Calculated properties

Task: estimate the transition-state theory on PBEsol result for a single Mg adatom at a B step (with a triangular microfacet) of Ti(0001) (remark: the same calculation in r2SCAN+rVV10 missed its lab check on barriers; the program warned about an electronic state; the prefactor is assumed, and may be tenfold off).
Answer: rate per path of descending the step by exchange (25 °C) 320 s⁻¹, rate per path of descending the step by exchange (100 °C) 32000 s⁻¹, rate per path of descending the step by exchange (250 °C) 6e+06 s⁻¹ and rate per path of descending the step by exchange (400 °C) 1.1e+08 s⁻¹

Q: What does transition-state theory on PBEsol give for a single adatom of Bi at a step of type A (square microfacet) on Hf(0001) (remark: the same calculation in r2SCAN+rVV10 missed its lab check on barriers; the prefactor is assumed, and may be tenfold off)?
A: The rate per path of descending the step by exchange (25 °C) is 470000 s⁻¹, the rate per path of descending the step by exchange (100 °C) is 8.7e+06 s⁻¹, the rate per path of descending the step by exchange (250 °C) is 2.4e+08 s⁻¹ and the rate per path of descending the step by exchange (400 °C) is 1.5e+09 s⁻¹.

Q: What does transition-state theory on r2SCAN+rVV10 give for a single adatom of Sb at a step of type A (square microfacet) on Au(111) (remark: this method missed its lab check on barriers; the prefactor is assumed, and may be tenfold off)?
A: The rate per path of descending the step by exchange (25 °C) is 1e+10 s⁻¹, the rate per path of descending the step by exchange (100 °C) is 3.2e+10 s⁻¹ and the rate per path of descending the step by exchange (250 °C) is 1.1e+11 s⁻¹.

Task: estimate the transition-state theory on RPBE with r2SCAN+rVV10's prefactor result for a single Nb adatom at an A step (with a square microfacet) of Cu(111) (remark: the same calculation in r2SCAN+rVV10 missed its lab check on barriers; the adatom is metastable, as it's lower once it enters or rearranges the surface; the prefactor is assumed, and may be tenfold off; only a scale, as the barrier is under 3 kT).
Answer: rate per path of descending the step by exchange (250 °C) 1.4e+11 s⁻¹ and rate per path of descending the step by exchange (400 °C) 2.5e+11 s⁻¹

Task: estimate the transition-state theory on PBEsol result for a single Ni adatom at an A step (with a square microfacet) of Rh(111) (remark: the same calculation in r2SCAN+rVV10 missed its lab check on barriers; the prefactor is assumed, and may be tenfold off).
Answer: rate per path of descending the step by exchange (25 °C) 71 s⁻¹, rate per path of descending the step by exchange (100 °C) 9400 s⁻¹, rate per path of descending the step by exchange (250 °C) 2.4e+06 s⁻¹ and rate per path of descending the step by exchange (400 °C) 5.3e+07 s⁻¹

Q: What does transition-state theory on r2SCAN+rVV10 give for a single adatom of Cu at a step of type A (square microfacet) on Ag(111) (remark: this method missed its lab check on barriers; the prefactor is assumed, and may be tenfold off)?
A: The rate per path of descending the step by exchange (25 °C) is 1.5e+08 s⁻¹, the rate per path of descending the step by exchange (100 °C) is 1e+09 s⁻¹, the rate per path of descending the step by exchange (250 °C) is 9e+09 s⁻¹ and the rate per path of descending the step by exchange (400 °C) is 3e+10 s⁻¹.